Task: estimate the PBEsol result for polar orthorhombic (Pca21) ZrO2 with Y on 3.12% of the cation sites and Nb on 3.12% of the cation sites (stress-free, one quasi-random Zr30YNbO64 cell).
Answer: average clamped static dielectric constant 26.8, ε_aa(0) at fixed strain, a being the long axis 23.1, clamped static relative permittivity along b 29.5 and low-frequency dielectric constant along [001], the polar axis, at constant strain 28.0

Q: What does HSE06 give for t-Hf0.5Zr0.5O2:Ba (P42/nmc) with 9.38% Ba on the cation sublattice and 4.69% charge-compensating V_O on the O sublattice (fully relaxed, single Zr15Hf14Ba3O61 SQS) (remark: the same calculation in r2SCAN+rVV10 missed its lab check; the tetragonal cell is distorted, and is tetragonal only on average)?
A: The average clamped static dielectric constant is 29.5, the smallest principal static relative permittivity, strain-clamped is 25.4, the second-largest principal static permittivity at constant strain is 30.2 and the largest principal static dielectric constant at fixed strain is 32.7.

Task: estimate the r2SCAN+rVV10 with PBEsol's Born charges and ε∞ result for rutile TiO2 with 2 Al_Ti and 1 V_O per 16-f.u. cell (lowest arrangement found, (110) film at -2% biaxial strain, space group Fmm2, the ideal rutile cell's axes a ≤ b, single domain at 0 K and fixed strain) (remark: this method missed its lab check; the rutile cell can't hold a distortion that may lower it; for one orientation of the dopants; the cell is polar, so this may be a frozen ferroelectric's response; undoped rutile TiO2 comes out much too soft).
Answer: mean static dielectric constant ε_0 62.0, out-of-plane static dielectric constant 45.2, static k-value in the a direction 39.6, static κ along the b axis 39.6 and static dielectric constant along c 107

Task: estimate the HSE06 result for t-ZrO2:Pr (P42/nmc) with 6.25% Pr on the cation sublattice and 1.56% charge-compensating V_O on the O sublattice (fully relaxed, single Zr30Pr2O63 SQS) (remark: the same calculation in r2SCAN+rVV10 missed its lab check).
Answer: average clamped static dielectric constant 61.8, smallest principal static relative permittivity, strain-clamped 20.7, second-largest principal static permittivity at constant strain 61.6 and largest principal static dielectric constant at fixed strain 103.1

Task: estimate the PBEsol result for rutile TiO2 ((100) film clamped to the lattice of IrO2, space group Pnn2, the ideal rutile cell's axes, single domain at 0 K and fixed strain) (remark: the same calculation in r2SCAN+rVV10 missed its lab check; the cell is polar, so this may be a frozen ferroelectric's response; undoped rutile TiO2 comes out much too soft).
Answer: mean static dielectric constant ε_0 60.7, out-of-plane static dielectric constant 73.9, static k-value in the a direction 73.9, static κ along the b axis 68.7 and static dielectric constant along c 39.4

Q: What does PBEsol give for perovskite SrTiO3 with 1 Ba for Sr in 4 formula units ((001) film at +2% biaxial strain, space group Pm, pseudocubic axes a ≤ b, single domain at 0 K and fixed strain) (remark: the same calculation in r2SCAN+rVV10 missed its lab check; functionals give different space groups; for one orientation of the dopants; the cell is polar, so this may be a frozen ferroelectric's response; omits the quantum motion that keeps real SrTiO3 non-polar)?
A: The mean static dielectric constant ε_0 is 71.1, the out-of-plane static dielectric constant is 104, the static k-value in the a direction is 53.4, the static κ along the b axis is 55.6 and the static dielectric constant along c is 104.

Task: estimate the LDA result for Ce-alloyed polar Pca2₁ Hf0.25Zr0.75O2 with Ce on 6.25% of cation sites (fully relaxed, single Zr23Hf7Ce2O64 SQS).
Answer: average clamped static dielectric constant 25.0, ε_aa(0) at fixed strain, a being the long axis 21.7, clamped static relative permittivity along b 27.0 and low-frequency dielectric constant along [001], the polar axis, at constant strain 26.3

Task: estimate the r2SCAN result for Al-doped monoclinic HfO2 (P21/c) with Al on 6.25% of cation sites and charge-compensating vacancies on 1.56% of O sites (coherent with the (001) plane of the polar phase at -2% biaxial strain, in its own most stable orientation, one SQS supercell (Hf30Al2O63)) (remark: not checked against measurements).
Answer: average clamped static dielectric constant 17.2, zero-frequency out-of-plane permittivity, strain-clamped, with the long axis along the film normal and an in-plane twofold axis 15.3, ⟨ε_∞⟩ 4.49, smallest principal static relative permittivity, strain-clamped 14.4, second-largest principal static permittivity at constant strain 17.8 and largest principal static dielectric constant at fixed strain 19.2